DFT results

formula, space group, functional, remark, result
Cd3Hg3Se5Te, "P3m1, trigonal", PET-OMAD-S (machine-learned potential), -, shear modulus (Hill average) 13.32 GPa; Young's modulus (Hill average) 36.61 GPa; elastic constant C11 66.60 GPa; elastic constant C12 42.84 GPa; elastic constant C13 34.16 GPa; elastic constant C33 79.40 GPa
Ca4Hf3SnO12, "P-1, triclinic", SevenNet-l3i5+D3(BJ) (machine-learned potential), -, shear modulus (Hill average) 87.95 GPa; Young's modulus (Hill average) 223.1 GPa; highest zone-centre vibration of the computed cell 773.7 cm⁻¹; energy of mixing from CaSnO3 and CaHfO3 in the Pnma structure -4.232 meV/atom; Poisson's ratio (Hill average) 0.268; longitudinal speed of sound in a polycrystal 6.484 km/s
Ti3CoPd2Ge3, "Amm2, orthorhombic", PET-OMat-S (machine-learned potential), -, shear modulus (Hill average) 62.83 GPa; Young's modulus (Hill average) 165.3 GPa
HfSiC2, "R3m, rhombohedral", SevenNet-l3i5 (machine-learned potential), doubtful: the cell is unstable against strain in DFT, shear modulus (Hill average) 59.91 GPa; Young's modulus (Hill average) 160.5 GPa; elastic constant C11 282.4 GPa; elastic constant C12 116.7 GPa; elastic constant C13 98.22 GPa; elastic constant C33 305.4 GPa
Ti2IrNiGe2, "Pmn21, orthorhombic", PET-OMat-S (machine-learned potential), -, shear modulus (Hill average) 70.97 GPa; Young's modulus (Hill average) 186.6 GPa
Sc3AlN4, "Pm-3m, cubic", DFT (PBE), -, shear modulus (Hill average) 158.9 GPa; Young's modulus (Hill average) 377.7 GPa; energy of mixing from ScN and AlN in the Fm-3m structure 120.9 meV/atom; Poisson's ratio (Hill average) 0.189; longitudinal speed of sound in a polycrystal 9.976 km/s; transverse speed of sound in a polycrystal 6.179 km/s
Pb2MoWO8, "I-4, tetragonal", PET-OMat-S (machine-learned potential), -, shear modulus (Hill average) 22.86 GPa; Young's modulus (Hill average) 61.48 GPa; highest zone-centre vibration of the computed cell 853.4 cm⁻¹; energy of mixing from PbWO4 and PbMoO4 in the I41/a structure 0.491 meV/atom; Poisson's ratio (Hill average) 0.345; longitudinal speed of sound in a polycrystal 3.641 km/s
LiGaO2 (lithium metagallate), "P4/mmm, tetragonal", DFT (PBEsol), -, shear modulus (Hill average) 123.2 GPa; Young's modulus (Hill average) 300.9 GPa; elastic constant C11 316.2 GPa; elastic constant C12 68.61 GPa; elastic constant C13 92.60 GPa; elastic constant C33 538.2 GPa
In3AsP2, Cc, PET-OMat-S (machine-learned potential), -, shear modulus (Hill average) 29.74 GPa; Young's modulus (Hill average) 75.40 GPa; highest zone-centre vibration of the computed cell 311.6 cm⁻¹; Poisson's ratio (Hill average) 0.268; Vickers hardness (empirical estimate) 4.491 GPa; longitudinal speed of sound in a polycrystal 4.396 km/s
RbCdBr3 (rubidium cadmium tribromide), "Pm-3m, cubic", DFT (r2SCAN), -, shear modulus (Hill average) 13.32 GPa; Young's modulus (Hill average) 34.73 GPa; elastic constant C11 54.00 GPa; elastic constant C12 17.30 GPa; elastic constant C44 10.72 GPa; Poisson's ratio (Hill average) 0.304
Al4N3P, "P3m1, trigonal", PET-MAD-S 1.6 (machine-learned potential), -, shear modulus (Hill average) 79.54 GPa; Young's modulus (Hill average) 203.4 GPa; elastic constant C11 243.8 GPa; elastic constant C12 94.15 GPa; elastic constant C13 99.68 GPa; elastic constant C33 313.1 GPa
In2AlAs2Sb, Imm2, DFT (PBE), doubtful, shear modulus (Hill average) 26.35 GPa; Young's modulus (Hill average) 67.28 GPa; Poisson's ratio (Hill average) 0.277; Vickers hardness (empirical estimate) 3.979 GPa; longitudinal speed of sound in a polycrystal 4.148 km/s; transverse speed of sound in a polycrystal 2.305 km/s
ZnCd3Te3Se, R3m, Stillinger-Weber (force field), -, shear modulus (Hill average) 22.15 GPa; Young's modulus (Hill average) 57.56 GPa; highest zone-centre vibration of the computed cell 278.2 cm⁻¹; energy of mixing from ZnCd3Te4 and ZnCd3Se4 in the P-43m structure 10.15 meV/atom
Hg5Se2Te3, "C2, monoclinic", Stillinger-Weber (force field), -, shear modulus (Hill average) 15.82 GPa; Young's modulus (Hill average) 42.54 GPa
Ga4AlIn3Sb8, "R3m, rhombohedral", SevenNet-l3i5 (machine-learned potential), -, shear modulus (Hill average) 15.44 GPa; Young's modulus (Hill average) 40.06 GPa; elastic constant C11 56.27 GPa; elastic constant C12 23.16 GPa; elastic constant C13 20.14 GPa; elastic constant C33 56.88 GPa
MnRuP2, "Pmn21, orthorhombic", MACE-MPA-0 (machine-learned potential), -, shear modulus (Hill average) 104.1 GPa; Young's modulus (Hill average) 264.0 GPa; Poisson's ratio (Hill average) 0.268; longitudinal speed of sound in a polycrystal 6.726 km/s; transverse speed of sound in a polycrystal 3.788 km/s; elastic Debye temperature 541.1 K